First-principles data

When fcc NbH2 is calculated with PBE, the electronic density of states near the Fermi level (within about 0.4 eV) is 0.353 states/eV per atom and the maximum phonon frequency at Γ (simulation cell) is 1340 cm-1.
When V2Nb3N5 [Amm2] is calculated with PBE (remark: doubtful: it includes the strain energy of another functional's geometry), the E_f is -1.3 eV per atom.
When TiZrBa2O6 [P4/mmm] (initial space group P4/mmm) is calculated with r2SCAN (remark: doubtful: it includes the strain energy of another functional's geometry), the E_f is -3.5 eV per atom.
When CaCN2 [R-3m] (applied [0001]–[1-100] shear of +3%) is calculated with PBE, the electron effective mass m* is 0.62 m₀.